Simulation summary

We ran r²SCAN+rVV10 on a surface O atom (bonded to 2 Hf, and to Ti of the adsorbate; 0.7 Å below the adsorbate-free surface's top heavy atom) beside the adsorbed product of the step O-H* + O-Ti(OiPr)3* → (O)2Ti(OiPr)2* + iPrOH (earlier: Ti(OiPr)4 binds at O-H and loses OiPr as iPrOH) on hydroxylated monoclinic HfO$_2$($\bar{1}$11) surface (2.3 terminal OH/nm², 2.3 bridging OH/nm²) (adsorbed at an areal density of 0.76/nm²) (remark: the product may have lower forms) and found that its min. O-Hf bond distance is 2.10 Å, its longest O–Hf bond is 2.13 Å and its O–Ti bond length to the adsorbate is 1.94 Å.